{"formula": "amorphous HfO₂ film surface with an areal OH density of 6.7/nm²", "case": "reaction Hf(NMe2)4 → HfC8H24N4(H)* (in which the surface's O-H bond parts, with what it took from the surface in brackets; Hf(NMe2)4 = tetrakis(dimethylamido)hafnium) at a full inhibitor layer of hexafluoroacetylacetone (enol) (bound by Hhfac + OH* → C5HO2F6* + H2O; 2.5 per nm²), 1.19 nm² surface unit cell", "xc": "r²SCAN+rVV10", "remark": "an unconfirmed saddle; one patch of a glass that a learned potential made", "reacting N-H distance at the transition state [Å]": 1.31, "reacting O-H distance at the transition state [Å]": 1.23}